Calculated properties

Compound; System; Theory; Remark; Indium 3d core-level binding energy minus its mean value in the film without defects [eV]
amorphous InGaZnO4 of low density (5.53 g/cm³); "In atom (with a share of the trapped electrons; neighbours O at 2.10, 2.18, 2.34 and 2.35 Å; nearest metal In at 3.03 Å; 3.65 Å from the defect) at interstitial H (charge -1; as a hydroxyl; nearest metals Ga at 2.4 Å, In at 2.8 Å, In at 2.8 Å, Ga at 2.9 Å and Zn at 2.9 Å)"; r2SCAN ΔSCF; "not checked against measurements; a learned potential made the glass; it may ionize in a larger cell; metals trap two of the electrons, and in HSE06 such forms are almost never as stable as charge +1; includes a lasting rearrangement of the glass; without the cell's charged background, about 0.2 eV higher per unit of positive charge"; -0.40
non-crystalline In–Ga–Zn oxide with [In]:[Ga]:[Zn] = 10:1:1; "In atom (neighbours O at 2.06, 2.07, 2.13, 2.16 and 2.26 Å; nearest metal Ga at 2.92 Å; 2.65 Å from the defect) at interstitial H (charge +1; as a hydroxyl; nearest metals In at 2.5 Å, In at 2.7 Å, Ga at 2.7 Å, In at 2.8 Å and In at 2.9 Å)"; LAK ΔSCF on r2SCAN geometries; "not checked against measurements; a learned potential made the glass; includes a lasting rearrangement of the glass; without the cell's charged background, about 0.2 eV higher per unit of positive charge"; 0.27